Simulation summary

| compound | space group | method | crystal density [g/cm3] | energy relative to the most stable decomposition products [meV/atom] | cohesive energy [eV/atom] |
|---|---|---|---|---|---|
| RuAgF7 | No. 11 | r2SCAN+rVV10 | 4.33 | 12 | 3.54 |